Simulation summary

a free-standing (112) slab of tetragonal (P42/nmc) HfO2 with 8 cation layers (H2O adsorbed on both surfaces at 4 per 36 Å² each, indexed to lattice parameters 3.6, 3.6 and 5.2 Å) was studied in r2SCAN on r2SCAN+rVV10 geometries (remark: not checked against measurements; it may have no barrier to the lower form; only metastable), where its energy relative to the bulk monoclinic (P21/c) phase and free H2O at 0 K equals -24.4 meV per cation.
Within LDA on r2SCAN+rVV10 geometries, a free-standing (011) film of 8 cation layers cut from monoclinic (P21/c) Hf0.5Zr0.5O2 (Hf and Zr in alternate planes, with 2 H2O taken up on each face per 38 Å² cell) (remark: not checked against measurements) is found to have an energy relative to the bulk monoclinic (P21/c) phase and free H2O at 0 K of 22.5 meV per cation.
Within one-shot HSE06 on r2SCAN+rVV10 orbitals and geometries, an antipolar o-ZrO2 (100) film (Pbca, freestanding, 6 cation layers thick) (H2O adsorbed on both surfaces at 1 per 27 Å² each, indexed to lattice parameters 10.1, 5.3 and 5.1 Å) (remark: not checked against measurements) is found to have an energy relative to the bulk monoclinic (P21/c) phase and free H2O at 0 K of 267.1 meV per cation and an energy of the crystal that it was cut from relative to the bulk monoclinic (P21/c) phase of 54.5 meV per cation.